{"formula": "tetragonal hafnium oxide", "xc": "G0W0 with spin-orbit coupling", "calculated band gap [eV]": 6.78, "experiment": "HfO2 (phase not stated): band gap = 5.8 eV"}
{"formula": "Cu3AsTe4", "sg": "P-43m", "xc": "r²SCAN", "shear modulus [GPa]": 18, "Young's modulus [GPa]": 50}
{"formula": "BeHgGe2P4", "sg": "I-4", "xc": "r²SCAN", "remark": "no self-trapped carrier was found", "hole self-trapping energy [eV]": 0.00}
{"formula": "SrLaAl4", "sg": "R-3m", "xc": "r²SCAN", "magnetic moment [μB/atom]": 0.00}